compound & space group & system & method & remark & result \\
\hline
2H-CuScO2 & P63/mmc & Cu on Sc's site & r²SCAN with HSE06 band edges & further charges may be stable & unpaired electrons (charge 0) 2; unpaired electrons (charge -1) 1; unpaired electrons (charge -2) 0.00; unpaired electrons (charge -4) 0.00 \\
GaAl7O12 & R-3 & Mn on Ga's site & r²SCAN with HSE06 band edges & - & unpaired electrons (charge +1) 3; unpaired electrons (charge 0) 4; unpaired electrons (charge -1) 5; unpaired electrons (charge -3) 5 \\